Simulation summary

Calculations on In7Te10 (space group R32) with r2SCAN+rVV10 yield a Λ at κ_cum/κL = 0.5 (r2SCAN phonon BTE, 300 K) of 72.5 nm and a four-phonon scattering rate of heat-carrying phonons normalized to their total rate at 300 K (Boltzmann equation, r2SCAN functional) of 22.9 %.
With r²SCAN, we obtain for the (310) face of Sr3Hg2 (space group P4/mbm) a vacuum work function of 2.75 eV.